Calculated properties

Compound; Symmetry; System; Theory; Remark; Result
IrPtRu4W2; Amm2, no. 38; -; hybrid DFT (HSE06); -; "average DOS within approximately ±0.4 eV of the Fermi level 0.314 states/eV per atom; ΔH_mix relative to WRu2Ir (Cmcm) and WRu2Pt (Cmcm) -8.081 meV/atom"
Ca2YCu2; P4/mbm; Co substituting for Cu, 1 in 12; HSE12s; -; average DOS within approximately ±0.4 eV of the Fermi level 0.615 states/eV per atom
AuLa2P4Pd3; P-4m2, no. 115; neutral Au on the Pd site (Au_Pd) (4-fold site), calculated in a cell of 40 atoms; vdW-DF2; -; average DOS within approximately ±0.4 eV of the Fermi level 0.356 states/eV per atom
CaIn4MnS8; R3m, no. 160; Ga at the In position (Ga_In) (4-fold site), 1 out of 8; DFT (LDA); not the ground state; "average DOS within approximately ±0.4 eV of the Fermi level 0.148 states/eV per atom; spin polarization ratio near the Fermi energy 73.06 %; total magnetization of the cell 9.761 μB; maximum atom-resolved spin moment 4.388 μB"
Al7Ti3; P-1, no. 2; neutral Al on the Ti site (Al_Ti) (next to 10 Al and 2 Ti), calculated in a cell of 30 atoms; hybrid DFT (HSE06); -; average DOS within approximately ±0.4 eV of the Fermi level 0.341 states/eV per atom
HfN4Ti5Zr2; Pmm2, no. 25; Nb at the Ti position (Nb_Ti) (site 4 of 4), 1 out of 15; DFT-PBEsol; -; average DOS within approximately ±0.4 eV of the Fermi level 0.517 states/eV per atom
Co2Pt; Pnma, no. 62; -; HSE03; -; average DOS within approximately ±0.4 eV of the Fermi level 0.314 states/eV per atom
Ga5GeIn2P2Sb6; P1, no. 1; near configuration; DFT-PBEsol; -; "average DOS within approximately ±0.4 eV of the Fermi level 0.123 states/eV per atom; defect pairing energy (negative when pairing is favourable) -0.134 eV"
Pt2Pd13; P-1; -; DFT-PBEsol; -; average DOS within approximately ±0.4 eV of the Fermi level 1.695 states/eV per atom
D03 triiron silicide; -; Ti at the Si position (Ti_Si), 1 out of 8; mBEEF; doubtful; "average DOS within approximately ±0.4 eV of the Fermi level 0.788 states/eV per atom; spin polarization ratio near the Fermi energy -35.58 %; total magnetization of the cell 48.13 μB; maximum atom-resolved spin moment 2.592 μB"
Al2NiPt2Ru3; P4/mmm, no. 123; -; DFT (r2SCAN); -; average DOS within approximately ±0.4 eV of the Fermi level 0.891 states/eV per atom
AsIrOY; P4/nmm, no. 129; -; r²SCAN+SOC; -; average DOS within approximately ±0.4 eV of the Fermi level 0.290 states/eV per atom